| crystal | symmetry | theory | remark | net moment [μB per atom] |
|---|---|---|---|---|
| KCN | Pmmn | r²SCAN | - | 0.00 |
| InNi2Er2 | P4/mbm, #127 | r²SCAN | 4f moments left out | 0.00 |
| Be6Li2GeN6 | P-31m, #162 | r²SCAN | - | 0.00 |
| LaBN2 | I4/mcm, #140 | HSE06 | - | 0.00 |
| PbPd4Mn3 | P4/mmm, #123 | r²SCAN | - | 0.00 |
| AlV2B6 | P6/mmm, #191 | PBE | - | 0.00 |
| NH4SiCl3 | R3c, #161 | r2SCAN+D4 | - | 0.00 |
| Ba2SeCl2 | P-3m1 | r²SCAN | - | 0.00 |